Simulation summary

| Compound | Space group | Theory | Shear modulus G [GPa] | Young's modulus E [GPa] |
|---|---|---|---|---|
| Mn5RhAs3 | Amm2 | r2SCAN | 40 | 104 |
| NbFe6Ge6 | P6/mmm | r2SCAN | 92 | 228 |